Simulation summary

Task: estimate the DFT (r2SCAN) result for monoclinic Zn-Cu compound ZnCu4 (space group C2/m).
Answer: N(E) within ~0.4 eV of E_F 0.273 states/eV per atom

Q: What does MACE-MPA-0 (machine-learned potential) give for hexagonal zirconium niobium tungsten nitride (ZrNbW2N4) (space group P-6m2) (remark: doubtful: it relaxed to a cell whose proportions differ from the given one's by over 8%)?
A: The K_0 is 242 GPa.

Task: estimate the DFT (r2SCAN) result for a (0001) slab of trigonal Rh-Au-Zn compound Rh2Au3Zn4 (space group P-3m1) (8.2 Å film).
Answer: surface energy σ 1.14 J m-2

Q: What does hybrid DFT (HSE06) give for the Ga(Al) defect in antiperovskite Y3AlC (1 in 8) (remark: doubtful: it includes the strain energy of another functional's geometry)?
A: The ΔE_sub is -0.32 eV.

Task: estimate the vdW-DF-cx result for the (001) surface of CsVSe2 (space group C2/c) (10.6 Å film).
Answer: N(E) within ~0.2 eV of E_F 0.655 states/eV per atom, spin polarization ratio near the Fermi energy 50.20 % and largest single-site spin moment (m_max) 2.224 Bohr magnetons

Task: estimate the DFT (PBEsol) result for the Cr(Ge) defect in kesterite CZGS (1 in 4).
Answer: ΔE_sub 0.00 eV

Task: estimate the DFT (LDA) result for a (10-10) slab of trigonal Nb-Mo compound NbMo2 (space group P-3m1) (15.5 Å film).
Answer: N(E) within ~0.2 eV of E_F 0.711 states/eV per atom

Task: estimate the DFT (PBEsol) result for monoclinic Ta-W-Mo compound Ta2WMo8 (space group C2/m) (remark: without LO-TO splitting).
Answer: maximum zone-center phonon frequency (no LO-TO splitting) 259 1/cm